Calculated properties

Within r2SCAN, titanium at the coincidence-lattice interface of iridium (111) with the nitrogen-terminated (0001) face of WC-type TaN (1 solute per 1.02 nm², 16:13 surface unit cell match, twist angle 13.9°, TaN strain 2.7% and 2.7%) (remark: not checked against measurements; an idealized interface, with no sites tried inside the TaN; the fracture surfaces are metastable) is found to have a ΔE$_{seg}$^s, bulk Ir substitutional site → Ir fracture surface (negative if segregation is favored) of -0.93 eV.
Within r2SCAN, ruthenium at the coincidence-lattice interface between Ir(111) and the N-terminated (000$\bar{1}$) face of wurtzite-structure AlN (1 solute per 0.77 nm², 4:3 surface unit cell match, twist angle 30°, AlN strain 1% and 1%) (remark: not checked against measurements; an idealized interface, with no sites tried inside the AlN; the fracture surfaces are metastable; includes a transfer of charge that parted faces wouldn't have) is found to have an E$_{seg}$,FS (solute, bulk Ir substitutional site to AlN fracture surface, negative if bound) of 0.89 eV.